Computed values

At the DFT-r2SCAN level, CdHgTe2 (space group Cm, no. 8) shows a density of 6.654 g/cm3, an avg. NN distance rNN of 2.841 Å, an a-axis lattice constant of 8.032 Å, a lattice constant b of 13.91 Å, a lattice parameter c of 7.615 Å and an angle between the a and c axes of the conventional cell of 90.00 °.
According to PBE+D3(BJ), a two-dimensional (2D) nanosheet of In6Se5S (space group Cm, no. 8) (thickness of 2 layers) has a cleavage energy of 0.31 J/m^2.